Within PBEsol+SOC, B2 CoHf in No. 221 is found to have a mean density of states in a window of roughly ±0.4 eV centred on E_F of 0.952 states/eV per atom, a largest atomic spin magnetic moment of 0.809 Bohr magnetons and a largest single-atom μ_orb (magnitude) of 0.056 Bohr magnetons.
AlPd3 in No. 140 was studied in HSE06, where its mean density of states in a window of roughly ±0.4 eV centred on E_F equals 0.335 states/eV per atom, its Voigt–Reuss–Hill shear modulus equals 55.03 GPa, its Hill Young's modulus E_H equals 148.8 GPa, its single-crystal elastic constant C11 equals 264.9 GPa, its single-crystal elastic constant C12 equals 100.7 GPa and its single-crystal elastic constant C13 equals 131.2 GPa.
Bi2P6Sn3 in No. 160 was studied in vdW-DF2, where its mean density of states in a window of roughly ±0.4 eV centred on E_F equals 0.282 states/eV per atom.
Al2B5N6P in No. 160 (-1.5% isotropic strain within the (0001) plane) was studied in revTPSS, where its mean density of states in a window of roughly ±0.4 eV centred on E_F equals 0.045 states/eV per atom.
Within HSE06, Al8Sr3Y in No. 156 (fixed Ca3YAl8 cell) is found to have a mean density of states in a window of roughly ±0.4 eV centred on E_F of 0.441 states/eV per atom.
ordered Ta0.5Nb0.5Mo4 in No. 2 was studied in BLYP, where its mean density of states in a window of roughly ±0.4 eV centred on E_F equals 0.559 states/eV per atom.
TiWMo2Si8 in Pmmm was studied in HSEsol, where its mean density of states in a window of roughly ±0.4 eV centred on E_F equals 0.182 states/eV per atom.
RbSi2N2I3 in Pmmn was studied in PBEsol (remark: doubtful), where its mean density of states in a window of roughly ±0.4 eV centred on E_F equals 0.271 states/eV per atom.
YCuIn3 in Fmm2 was studied in LDA, where its mean density of states in a window of roughly ±0.4 eV centred on E_F equals 0.290 states/eV per atom.
Within TM, BaAlGa2Si in I4mm is found to have a mean density of states in a window of roughly ±0.4 eV centred on E_F of 0.281 states/eV per atom and an E_mix (ref. BaGa3Si and BaAl3Si, both I4mm) of 5.964 meV/atom.
Hf2Nb2NiPd in No. 99 was studied in rSCAN, where its mean density of states in a window of roughly ±0.4 eV centred on E_F equals 0.767 states/eV per atom.
AlNb3 in No. 123 was studied in LDA, where its mean density of states in a window of roughly ±0.4 eV centred on E_F equals 0.690 states/eV per atom.
Within r²SCAN+rVV10, La3FeRu2Co6 in C2/m is found to have a mean density of states in a window of roughly ±0.4 eV centred on E_F of 0.792 states/eV per atom, an electron spin polarization in an energy window around E_F of -37.22 % and a largest atomic spin magnetic moment of 2.823 Bohr magnetons.
AuPdSc in No. 107 was studied in HSE06, where its mean density of states in a window of roughly ±0.4 eV centred on E_F equals 0.427 states/eV per atom.
AsO in No. 2 was studied in LDA, where its mean density of states in a window of roughly ±0.4 eV centred on E_F equals 0.149 states/eV per atom and its frequency of the highest optical mode at Γ in the computed cell equals 485.6 cm-1.
Al3C4Si2Zr3 in No. 164 (fixed Ti3Al3Si2C4 cell) was studied in LDA, where its mean density of states in a window of roughly ±0.4 eV centred on E_F equals 0.295 states/eV per atom.